WC run on InBAsP (Pmm2) (remark: doubtful) finished: density of states within about 0.2 eV of the Fermi level = 0.092 states/eV per atom
DFT (PBE) run on PtNiGeSi (P21), -2.25% uniaxial strain along [100], other dimensions held finished: density of states within about 0.2 eV of the Fermi level = 0.430 states/eV per atom, energy relative to the unstrained cell = 5.195 meV/atom, uniaxial stress, positive in tension = -5.044 GPa